First-principles data

| Compound | Symmetry | Functional | ⟨q_Bader⟩(Ti) [e] | ⟨q_Bader⟩(Pd) [e] | ⟨q_Bader⟩(Hg) [e] |
|---|---|---|---|---|---|
| TiPd6Hg | P4/mmm | r2SCAN | 1.61 | -0.28 | 0.09 |